First-principles data

When the (111) surface of TiNbFe4 [F-43m] (ending in 3 Fe over Nb) is calculated with r2SCAN meta-GGA, the work function is 4.64 eV.
When the (0001) surface plane of trigonal Ba6PdAg [P-31c] (top layer Ag, then 3 Ba) is calculated with r2SCAN meta-GGA, the work function is 3.05 eV.
When the (010) surface of RuSbAs [Pmn21] (ending in Sb over Ru) is calculated with r2SCAN meta-GGA, the work function is 4.79 eV.
We ran r2SCAN meta-GGA on the (001) surface plane of tetragonal Mg4RhPd [P4/mmm] (top layer Mg, then Rh) and found that its work function is 3.11 eV.
When the (013) surface plane of orthorhombic Ir3B2 [Imma] (top layer a half-occupied layer of Ir, then B) is calculated with r2SCAN meta-GGA, the work function is 5.27 eV.
We ran r2SCAN meta-GGA on the (010) surface plane of orthorhombic Mn3Co3Ga2 [Pmmm] (top layer Mn3Co, then Co2Ga2) and found that its work function is 4.08 eV.
When the (100) surface plane of cubic Fe5Si3 [Im-3m] (top layer 4 Fe, then FeSi3) is calculated with r2SCAN meta-GGA, the work function is 4.38 eV.
We ran r2SCAN meta-GGA on the (01-12) surface plane of rhombohedral Ni3Sn4 [R-3m] (top layer Sn, then Sn) and found that its work function is 4.28 eV.
When the (010) surface plane of orthorhombic Hf3BN2 [Immm] (top layer Hf3BN2, then Hf3BN2) is calculated with r2SCAN meta-GGA, the work function is 3.11 eV.
When the (100) surface of Y3SnC [Pm-3m] (ending in YSn over Y2C) is calculated with r2SCAN meta-GGA, the work function is 3.02 eV.
We ran r2SCAN meta-GGA on the (100) surface plane of tetragonal HfZr4N5 [I4/m] (top layer ZrN, then ZrN and HfN) and found that its work function is 2.30 eV.
When the (110) surface plane of cubic GdMg3 [Fm-3m] (top layer GdMg3, then GdMg3) is calculated with r2SCAN meta-GGA, the work function is 3.70 eV.
We ran r2SCAN meta-GGA on the (101) surface of Ti4Fe5Al [P4/mmm] (ending in TiFe over TiFe and FeAl) and found that its work function is 3.56 eV.
When the (001) surface plane of monoclinic LaPt2Sn2 [P2_1/m] (top layer La, then Sn) is calculated with r2SCAN meta-GGA, the work function is 2.10 eV.
When the (001) surface plane of tetragonal CrMnAs [P4/nmm] (top layer Mn, then As) is calculated with r2SCAN meta-GGA, the work function is 3.43 eV.
When the (101) surface plane of tetragonal ScPd2In4 [P4/mmm] (top layer In, then In and 2 Pd) is calculated with r2SCAN meta-GGA, the work function is 4.16 eV.
When the (001) surface of InGaAlSb3 [Imm2] (ending in In over Sb and Al) is calculated with r2SCAN+rVV10, the work function is 4.16 eV.
We ran r2SCAN meta-GGA on the (010) surface of NbWB3 [Cmcm] (ending in W over B) and found that its work function is 4.17 eV.
When the (0001) surface of Zr5Sb3P [P63/mcm] (ending in Zr3Sb3 over Zr2P) is calculated with r2SCAN meta-GGA, the work function is 3.78 eV.
When the (01-12) surface plane of trigonal Ba4Ir2O9 [P-3m1] (top layer a half-occupied layer of O, then Ir, 2 O and BaO) is calculated with r2SCAN meta-GGA, the work function is 3.38 eV.
When the (103) surface plane of tetragonal ScMg2Rh [I4/mmm] (top layer Sc, then Mg and Rh) is calculated with r2SCAN meta-GGA, the work function is 3.16 eV.
When the (001) surface plane of tetragonal LuB2C2 [P4/mbm] (top layer Lu, then B2C2) is calculated with r2SCAN meta-GGA, the work function is 3.85 eV.
When the (110) surface plane of monoclinic Sr8Mn2FeN8 [C2/m] (top layer Sr, then N) is calculated with r2SCAN meta-GGA, the work function is 2.15 eV.
When the (20-1) surface plane of monoclinic NiV4S8 [C2/m] (top layer Ni, then S, 2 S, S and V) is calculated with r2SCAN meta-GGA, the work function is 4.45 eV.
We ran r2SCAN+rVV10 on the (011) surface plane of orthorhombic In3SbTe2 [Immm] (top layer a half-occupied layer of In, then Te, In and Sb) and found that its work function is 4.42 eV.
We ran r2SCAN meta-GGA on the (10-1) surface of Y6PtS5 [C2/m] (ending in Y6PtS5 over Y6PtS5) and found that its work function is 2.73 eV.
When the (110) surface plane of cubic CeCr2Al20 [Fd-3m] (top layer a half-occupied layer of CrAl, then 2 Al) is calculated with r2SCAN meta-GGA, the work function is 4.26 eV.
We ran r2SCAN meta-GGA on the (001) surface plane of orthorhombic Ba2LaCu3O7 (top layer Cu, then 2 O) and found that its work function is 5.94 eV.
When the (100) surface plane of orthorhombic CaFeO3 [Pnma] (top layer 2 O, then Ca) is calculated with r2SCAN meta-GGA, the work function is 5.80 eV.
When the (211) surface plane of tetragonal YPd2O4 [I4_1/a] (top layer Pd, then 2 O) is calculated with r2SCAN meta-GGA, the work function is 4.70 eV.
When the (110) surface plane of monoclinic Sc3ZrO [Cm] (top layer a half-occupied layer of Sc, then ScZr) is calculated with r2SCAN meta-GGA, the work function is 3.34 eV.
We ran r2SCAN meta-GGA on the (10-11) surface plane of rhombohedral Sr7Nb6O21 [R-3] (top layer O (out of SrO2), then O) and found that its work function is 3.25 eV.